r2SCAN+rVV10//rev-vdW-DF2 gives the reaction Ni(CH2CHCH2)(Cp)* → Ni(Cp)* + CH2CHCH2* on Al-terminated Ni2Al3(10-11) (remark: this method puts whole depositions too far uphill) a ΔE_rxn (species adsorbed separately) of -3.61 eV. HSE06-D3(BJ)//r2SCAN+rVV10 gives the etch step (*AsF)(*F)2InF → the surface without it + InF3(g) (InF3 leaving; once the site has reacted with 3 F2) on clean InAs(110) surface (1.57 nm² surface cell) (remark: not checked against measurements) a reaction energy to the separated products of 2.09 eV and a desorption energy of the volatile product of 2.09 eV.